Simulation summary

crystal; symmetry; functional; remark; magnetic moment [μB/atom]
β-MgCl2; P-3m1; r²SCAN+rVV10; -; 0.00
BaSn2Cl6; #12; optB86b-vdW; -; 0.00
ScTaO4 (scandium tantalate); #119; HSE06; -; 0.00
BaYCu2O5; #63; r²SCAN; -; 0.00
FrScS2; C2/c; r²SCAN; -; 0.00
FeCo2Ni2Al3; Pn-3m; r²SCAN; -; 0.87
Ta2Ru5SnB2; #127; PBE; -; 0.00
VCoSbAs; #156; r²SCAN; -; 0.00
Ca18B7N7F36; #143; r²SCAN; -; 0.00
(PH4)(PF3)2(PO2F2); C2; r²SCAN+rVV10; -; 0.00
ScNiB2; Pnma; r²SCAN; -; 0.00
PbTiF6; #166; r²SCAN; -; 0.00
ordered NbSe1.5S0.5; #156; r²SCAN+rVV10; the magnetic order is undecided; 0.28
MgIn2Se4; P-42m; r²SCAN+rVV10; -; 0.00
Sr2LaBiO6; #4; PBE; -; 0.00
Rb2OsO4; #139; r²SCAN; -; 0.19